Simulation summary

trigonal HgMgSe4Zn2 [P3m1] | DFT (LDA) | V/N: 24 Å³/atom